Calculated properties

When orthorhombic Bi₂HgNpO₈ (space group Cmmm, no. 65) is calculated with r²SCAN, the states at Fermi level with spin-orbit coupling is 0.16 per eV per atom.
We ran r²SCAN on orthorhombic ordered Zr₀.₅Ti₀.₅Si (space group Pmn2₁, no. 31) and found that its shear modulus is 101 GPa, its Young's modulus is 248 GPa, its Poisson ratio is 0.23, its density is 5.00 g/cm³, its hydrostatic bulk modulus is 151 GPa and its universal anisotropy index is 0.32.
We ran HSE06 on triclinic C₁₄H₁₁CdClN₄S (space group P1̄, no. 2) and found that its calculated least direct gap is 3.02 eV and its calculated band gap with spin-orbit coupling is 2.97 eV.
We ran r2SCAN with spin–orbit coupling on tetragonal Zr₂RuPtBi₂ (space group I4̄2d, no. 122) and found that its valence spin splitting is 0.00 meV and its conduction spin splitting is 0.00 meV.
When orthorhombic RbMgInF₆ (space group Imma, no. 74) is calculated with r²SCAN, the electrons per atom (filled shells, F 2p) is 5.7 and the band centre from the valence band top (filled shells, F 2p) is -1.52 eV.
We ran r²SCAN on monoclinic Rb₂Hg(CO₃)₂ (space group C2/m, no. 12) and found that its energy above hull is 15 meV/atom, its cohesive energy is 4.61 eV/atom, its density is 4.55 g/cm³ and its formation energy with spin-orbit coupling is -1.491 eV/atom.
When orthorhombic LaGa₄Al (space group Cmcm, no. 63) is calculated with r²SCAN, the states at the Fermi level is 0.39 per eV per atom.
We ran r²SCAN on tetragonal Ca₂Ni₄Ge₃P (space group P4mm, no. 99) and found that its reflectance (450 nm) is 42 %, its reflectance (550 nm) is 36 %, its reflectance (633 nm) is 37 % and its reflectance (650 nm) is 42 %.